DFT results

Within r2SCAN meta-GGA, Y4Si3Se [I4/mmm] is found to have a vF (rms) of 4.77 10⁵ m/s, an ωp,a of 3.92 eV, a b-axis plasma energy ħω_p of 3.92 eV and a Drude plasma frequency for E ∥ c of 3.47 eV.
LiSc2Ir [Fm-3m] was studied in r2SCAN meta-GGA, where its vF (rms) equals 4.30 10⁵ m/s, its ωp,a equals 4.01 eV, its b-axis plasma energy ħω_p equals 4.01 eV and its Drude plasma frequency for E ∥ c equals 4.01 eV.
Within r2SCAN meta-GGA, AuCu3-type In3Y [Pm-3m, No. 221] is found to have a vF (rms) of 9.04 10⁵ m/s, an ωp,a of 6.51 eV, a b-axis plasma energy ħω_p of 6.51 eV and a Drude plasma frequency for E ∥ c of 6.51 eV.
Pt3Si2 [I4/mmm, No. 139] was studied in r2SCAN meta-GGA, where its vF (rms) equals 8.85 10⁵ m/s, its ωp,a equals 7.30 eV, its b-axis plasma energy ħω_p equals 7.30 eV and its Drude plasma frequency for E ∥ c equals 4.00 eV.
Within r2SCAN meta-GGA, Ti4C3N [R-3m, No. 166] is found to have a vF (rms) of 6.71 10⁵ m/s, an ωp,a of 4.88 eV, a b-axis plasma energy ħω_p of 4.88 eV and a Drude plasma frequency for E ∥ c of 3.55 eV.
ordered SrGa1.5Al0.5 [P-6m2, No. 187] was studied in r2SCAN meta-GGA, where its vF (rms) equals 5.63 10⁵ m/s.
IrLa5S4 [I4/mmm, No. 139] was studied in r2SCAN meta-GGA, where its vF (rms) equals 3.76 10⁵ m/s, its ωp,a equals 3.44 eV, its b-axis plasma energy ħω_p equals 3.44 eV and its Drude plasma frequency for E ∥ c equals 2.35 eV.
Li6Hg3Tl [P21/m] was studied in r2SCAN meta-GGA, where its vF (rms) equals 7.53 10⁵ m/s, its ωp,a equals 4.61 eV, its b-axis plasma energy ħω_p equals 5.46 eV and its Drude plasma frequency for E ∥ c equals 4.42 eV.
Within r2SCAN meta-GGA, WRh2Zn [P4/mmm] is found to have a vF (rms) of 6.75 10⁵ m/s, an ωp,a of 6.64 eV, a b-axis plasma energy ħω_p of 6.64 eV and a Drude plasma frequency for E ∥ c of 6.18 eV.
Within r2SCAN meta-GGA, Ti5Ge3 [P63/mcm, No. 193] is found to have a vF (rms) of 2.61 10⁵ m/s, an ωp,a of 2.12 eV, a b-axis plasma energy ħω_p of 2.12 eV and a Drude plasma frequency for E ∥ c of 2.91 eV.
Ga8CoLi2 [P4/mmm, No. 123] was studied in r2SCAN meta-GGA, where its vF (rms) equals 9.12 10⁵ m/s, its ωp,a equals 6.95 eV, its b-axis plasma energy ħω_p equals 6.95 eV and its Drude plasma frequency for E ∥ c equals 5.00 eV.
Sc2SbS [Pnma, No. 62] was studied in r2SCAN meta-GGA, where its vF (rms) equals 3.47 10⁵ m/s, its ωp,a equals 2.55 eV, its b-axis plasma energy ħω_p equals 2.55 eV and its Drude plasma frequency for E ∥ c equals 1.48 eV.